TiCoSi (space group P-62m), Cd substituting for Co, 1 in 9; HSEsol; DOS within ~0.4 eV of EF 0.311 states/eV per atom
Li₂HCl (space group R3̄m), (112̄0) face, thickness t = 11.6 Å; HSE06@PBE; calculated bandgap 4.61 eV
LiLuSTe (space group P3m1), As substituting for Te, 1 in 9; r²SCAN; unit-cell edge length a 4.092 angstrom; lattice constant c 6.945 angstrom; ⟨d⟩ from the doped site to its 6 NNs 2.715 angstrom; ΔV/V (per-atom volumes) -1.568 %
Al₂GeSe (space group I4̄2d), (110) face, thickness t = 8.1 Å; r²SCAN; surface energy per unit area 0.73 J m-2
ZrIrCoZn (space group F4̄3m), (110) face, thickness t = 10.8 Å; r²SCAN; mean nearest-neighbour distance 2.585 angstrom; slab thickness d between the centres of the outermost atoms 9.036 angstrom; smallest interatomic separation 2.466 angstrom
ordered GaAs₀.₂₅Sb₀.₇₅ (space group Cm), neutral gallium vacancy (site 4 of 6), 32-atom cell, chemical potentials of the pure elements; r²SCAN+D3(BJ)-ATM; defect formation energy 2.52 eV
MnPdS₂ (space group R3̄m); HSE; DOS within ~0.2 eV of EF 0.278 states/eV per atom; spin polarization near EF 4.30 %; maximum atom-resolved spin moment 3.108 μ_B
Pd3PtIn4 (space group Im-3m); GGA-PBEsol; DOS within ~0.4 eV of EF 0.345 states/eV per atom; highest Γ-point phonon frequency of the simulation cell 174.4 cm-1; ΔH_mix relative to PdIn (Pm3̄m) and PtIn (Pm3̄m) -4.185 meV per atom
MoO₂Cl₂, hydrogen-for-oxygen substitution (site 2 of 2) in a sheet, substitution level 1/8; r²SCAN (remark: doubtful: the result may have an error that comes from the set-up or the analysis); maximum atom-resolved spin moment 0.380 μ_B
LaOH (space group R3̄m), (112̄0) face, thickness t = 10.0 Å; HISS; conduction band minimum below the vacuum level 0.96 eV
Sc2Ti2Ge2N (space group I4/mmm), (100) surface, 6.0 Å film; r²SCAN; mean nearest-neighbour distance 2.317 angstrom; slab thickness d between the centres of the outermost atoms 4.355 angstrom; smallest interatomic separation 1.996 angstrom
KLi₂As (space group Pmmn), zinc-for-lithium substitution, substitution level 1/32; GGA-PBEsol; energy of substitution 1.29 eV
B1 GaN, tungsten-for-gallium substitution, substitution level 1/16; HSE12 (remark: doubtful); total spin moment per cell 3 μ_B
Y₂Co₂Ga (space group Cmmm), (100) face, thickness t = 5.6 Å; GGA-PBEsol; mean nearest-neighbour distance 2.476 angstrom; slab thickness d between the centres of the outermost atoms 3.634 angstrom; smallest interatomic separation 2.260 angstrom
CdHg₂Zn₂Te₅ (space group C2); GGA-PBEsol (remark: doubtful: the gap is so narrow that the bands may be inverted); harmonic mean of the directional hole effective masses 0.060 m₀
Cu₂GeSSe₂ (space group Cmc2₁), (100) face, thickness t = 17.3 Å; r²SCAN; surface energy per unit area 0.21 J m-2